First-principles data

At the LAK on r2SCAN geometries level, an In atom (neighbours O at 2.03, 2.15, 2.16, 2.31 and 2.36 Å; H at 1.82 Å; nearest metal Zn at 2.98 Å; 1.82 Å from the defect) at interstitial H (charge -1; as H on metal; nearest metals In at 1.8 Å, In at 2.6 Å, In at 2.7 Å, In at 3.0 Å and In at 3.1 Å) in amorphous In-Zn mixed oxide with a molar In-to-Zn ratio of 5:1 (remark: such values missed their lab check, which had only other elements; a learned potential made the glass; usually not the lowest form at this charge) shows a ¹¹⁵In NQCC (C_Q) of 216 MHz and a quadrupolar asymmetry of 0.63.
At the r2SCAN level, an In atom (bonded to 5 O; 3.86 Å from the defect) at an O vacancy (charge 0; the missing O was bonded to 1 In, 1 Ga and 1 Zn; nearest metals Zn at 1.6 Å, Ga at 1.9 Å, In at 1.9 Å, Ga at 2.6 Å and Ga at 3.0 Å) in InGaZnO4 in the amorphous state (remark: such values missed their lab check, which had only other elements; a learned potential made the glass) shows a ¹¹⁵In NQCC (C_Q) of 352 MHz and a quadrupolar asymmetry of 0.38.
According to r2SCAN, an In atom (bonded to 6 O; 3.79 Å from the defect) at interstitial H (charge -1; as H on metal; nearest metals In at 1.8 Å, In at 2.1 Å, Zn at 2.2 Å, Zn at 2.8 Å and Ga at 3.0 Å) in amorphous 4:1:1 indium-gallium-zinc oxide (remark: such values missed their lab check, which had only other elements; a learned potential made the glass; the structure isn't a minimum in HSE06; usually not the lowest form at this charge) has a ¹¹⁵In NQCC (C_Q) of 344 MHz and a quadrupolar asymmetry of 0.69.
According to r2SCAN, an In atom (bonded to 5 O at 2.07 to 2.36 Å) in amorphous 10:1:1 indium-gallium-zinc oxide (no defects, quench #3) (remark: such values missed their lab check, which had only other elements; a learned potential made the glass) has a ¹¹⁵In NQCC (C_Q) of -131 MHz and a quadrupolar asymmetry of 0.73.
At the HSE06 on r2SCAN geometries level, an In atom (bonded to 5 O at 2.09 to 2.28 Å) in amorphous 3:1:2 indium-gallium-zinc oxide (no defects, quench #6) (remark: such values missed their lab check, which had only other elements; a learned potential made the glass) shows a ¹¹⁵In NQCC (C_Q) of 378 MHz.
At the LAK on r2SCAN geometries level, an In atom (bonded to 5 O; to 6 O without the defect; 2.30 Å from the defect) at an O vacancy holding one H (charge +1; as H on metal; the missing O was bonded to 2 In and 1 Ga; nearest metals Ga at 1.7 Å, In at 2.2 Å, In at 2.3 Å, Zn at 2.7 Å and Zn at 3.5 Å) in amorphous 4:2:3 indium-gallium-zinc oxide (remark: such values missed their lab check, which had only other elements; a learned potential made the glass) shows a ¹¹⁵In NQCC (C_Q) of 214 MHz.
According to LAK on r2SCAN geometries, an In atom (bonded to 5 O; 2.62 Å from the defect) at interstitial H (charge +1; as a hydroxyl; nearest metals Zn at 2.4 Å, Zn at 2.5 Å, Zn at 2.5 Å, Zn at 2.5 Å and In at 2.6 Å) in amorphous In-Zn oxide (In:Zn = 1:3) (remark: such values missed their lab check, which had only other elements; a learned potential made the glass) has a ¹¹⁵In NQCC (C_Q) of 225 MHz.
At the LAK on r2SCAN geometries level, an In atom (bonded to 6 O; to 5 O without the defect; 2.95 Å from the defect) at interstitial H (charge -1; as a hydroxyl; nearest metals Zn at 2.5 Å, In at 2.6 Å, In at 2.7 Å, Zn at 2.8 Å and In at 2.8 Å) in amorphous In-Zn oxide (In:Zn = 1:1) (remark: such values missed their lab check, which had only other elements; a learned potential made the glass; it may ionize in a larger cell; metals trap two of the electrons, and in HSE06 such forms are almost never as stable as charge +1; includes a lasting rearrangement of the glass) shows a ¹¹⁵In NQCC (C_Q) of -273 MHz.